rhombohedral Hf2ZrS3Se3 [R3, #146] | PET-OMat-S+D3(BJ) (machine-learned potential) | elastic constant C44 15.35 GPa | Hill-averaged Poisson ratio 0.220
tetragonal Fe5PtPd4(101) slab [P4/mmm, #123], 10.6 Å thick film | EAM (force field) | surface formation energy 2.0 J m-2